{"formula": "LaRu2Cu2C", "sg": "P4/mmm", "xc": "PBEsol", "elastic tensor component C33 [GPa]": 219.2, "elastic tensor component C44 [GPa]": 46.99, "Voigt-Reuss-Hill Poisson ratio ν_VRH": 0.329, "isotropic aggregate V_P [km s⁻¹]": 5.456, "transverse wave speed c_T in a polycrystalline solid [km s⁻¹]": 2.756, "θ_D from the mean sound velocity [K]": 373.7}
{"formula": "Pt2NiCuAl2", "sg": "R3m", "xc": "PBEsol", "atomic volume [A^3/atom]": 16.0}
{"formula": "BaSrZrPdO6", "sg": "F-43m", "xc": "r2SCAN", "atomic volume [A^3/atom]": 13.4}
{"formula": "Ca4ZnO5", "sg": "I4", "xc": "rigid-ion Morse (force field)", "elastic tensor component C44 [GPa]": 50.54, "Voigt-Reuss-Hill Poisson ratio ν_VRH": 0.261, "isotropic aggregate V_P [km s⁻¹]": 7.268, "transverse wave speed c_T in a polycrystalline solid [km s⁻¹]": 4.131, "θ_D from the mean sound velocity [K]": 583.8}
{"formula": "BaPt2Al2", "sg": "I4/mmm", "xc": "PBEsol", "intrinsic resistivity at 300 K [uOhm cm]": 16.0}
{"formula": "Nb3AsP2", "sg": "P-6m2", "xc": "HSE06", "bulk modulus B [GPa]": 196}
{"formula": "BNbO4", "sg": "F-43m", "case": "(001) plane strained biaxially by +2%", "xc": "r2SCAN+D3(BJ)", "energy difference ΔE with respect to the unstrained lattice [meV per atom]": 5.366, "mean in-plane stress σ_∥ (positive = tensile) [GPa]": 2.366}
{"formula": "Ca2Ga3", "sg": "Immm", "xc": "MACE-MPA-0 (machine-learned potential)", "E_form [eV/atom]": -0.46}
{"formula": "PtNi2Si", "sg": "I4/mcm", "xc": "optB86b-vdW", "atomic volume [A^3/atom]": 12.1}
{"formula": "EuLaPt2Zn2", "sg": "P-3m1", "xc": "HSE06", "atomic volume [A^3/atom]": 23.0}
{"formula": "Ga3AlPN3", "sg": "Pm", "case": "uniaxially strained by -1.6% along [100]", "xc": "r2SCAN", "atomic volume [A^3/atom]": 13.0}
{"formula": "K2CdGeS4", "sg": "I-4", "case": "lattice fixed to that of K2CdGeSe4", "xc": "PBEsol", "lowest zone-center optical phonon frequency (negative if imaginary) [cm^-1]": 41.06, "average high-frequency dielectric constant": 4.592, "directionally averaged long-wavelength refractive index": 2.143, "signed birefringence (n_ε − n_ω)": -0.110}
{"formula": "InGa2BP3Sb", "sg": "Amm2", "xc": "PBEsol", "bulk modulus B [GPa]": 80}
{"formula": "InAlPSb", "sg": "R3m", "xc": "r2SCAN", "E_form [eV/atom]": -0.27}
{"formula": "BaZn3Ga", "sg": "I4mm", "xc": "PBEsol", "elastic tensor component C33 [GPa]": 71.04, "elastic tensor component C44 [GPa]": 32.70, "Voigt-Reuss-Hill Poisson ratio ν_VRH": 0.299, "isotropic aggregate V_P [km s⁻¹]": 3.689, "transverse wave speed c_T in a polycrystalline solid [km s⁻¹]": 1.974, "θ_D from the mean sound velocity [K]": 237.4}
{"formula": "Hf3Ti2SSe9", "sg": "P3m1", "xc": "rVV10", "elastic tensor component C33 [GPa]": 42.25, "elastic tensor component C44 [GPa]": 11.64, "Voigt-Reuss-Hill Poisson ratio ν_VRH": 0.239}
{"formula": "tantalum disulfide", "sg": "R-3m", "xc": "LDA", "near-Fermi-level density of states (DOS, window half-width ≈ 0.2 eV) [states/eV per atom]": 0.478, "avg. Fermi velocity v_F [10⁵ m/s]": 5.418}
{"formula": "Al2TeSe", "sg": "R3m", "case": "on the lattice of Ga2TeSe", "xc": "evGW@r2SCAN", "calculated lowest direct bandgap [eV]": 2.330}
{"formula": "La2Rh4NiPdB2", "sg": "I4/mmm", "xc": "PBEsol", "near-Fermi-level density of states (DOS, window half-width ≈ 0.4 eV) [states/eV per atom]": 0.226, "polycrystalline shear modulus in the Voigt-Reuss-Hill approximation [GPa]": 59.98, "E_Hill [GPa]": 161.6, "max. Γ phonon freq. (computed cell) [cm^-1]": 602.4, "ΔE_mix vs. P4/mmm LaRh2NiB and P4/mmm LaRh2PdB [meV per atom]": -0.309, "Voigt-Reuss-Hill Poisson ratio ν_VRH": 0.347}
{"formula": "ScNi2Al", "sg": "P4/mmm", "xc": "PET-OMat-S (machine-learned potential)", "lowest zone-center optical phonon frequency (negative if imaginary) [cm^-1]": 151.1}
{"formula": "Ga2Al2BAs5", "sg": "R3m", "case": "(10-10) plane strained biaxially by +1.5%", "xc": "r2SCAN", "atomic volume [A^3/atom]": 21.5}
{"formula": "Cr3MnAl2", "sg": "P4mm", "xc": "HSE06", "remark": "without LO-TO splitting", "maximum zone-center phonon frequency (no LO-TO splitting) [cm^-1]": 450}
{"formula": "Hf2TiS3Se3", "sg": "P3m1", "xc": "r2SCAN+rVV10", "electron effective mass [m0]": 0.97}
{"formula": "GeSiC", "sg": "Imm2", "xc": "r2SCAN", "remark": "without LO-TO splitting", "maximum zone-center phonon frequency (no LO-TO splitting) [cm^-1]": 688}
{"formula": "zincblende magnesium selenide", "case": "(110) plane strained biaxially by -0.75%", "xc": "PET-MAD-S 1.6 (machine-learned potential)", "atomic volume [A^3/atom]": 26.2}
{"formula": "antimony selenobromide", "sg": "P2_1/m", "xc": "LDA", "remark": "without LO-TO splitting", "maximum zone-center phonon frequency (no LO-TO splitting) [cm^-1]": 212}
{"formula": "NiZn2Si", "sg": "I4/mmm", "xc": "HSE06", "remark": "without LO-TO splitting", "maximum zone-center phonon frequency (no LO-TO splitting) [cm^-1]": 288}
{"formula": "IrPt2Al2", "sg": "P-3m1", "case": "under 5 GPa pressure", "xc": "r2SCAN", "near-Fermi-level density of states (DOS, window half-width ≈ 0.2 eV) [states/eV per atom]": 0.223}
{"formula": "CuGa3P2Se2", "sg": "P-4m2", "xc": "r2SCAN", "calculated bandgap energy [eV]": 0.84}
{"formula": "As4Se3SCl4", "sg": "Cm", "xc": "SevenNet-0+D3(BJ) (machine-learned potential)", "E_form [eV/atom]": -0.46}
{"formula": "NaTl3Br4", "sg": "Cmmm", "xc": "r2SCAN", "maximum first-shell bond length around sodium [Å]": 3.128}
{"formula": "Ba2FeAgO6", "sg": "Fm-3m", "xc": "HSE06", "remark": "not the ground state", "net magnetic moment μ [Bohr magnetons per atom]": 0.32}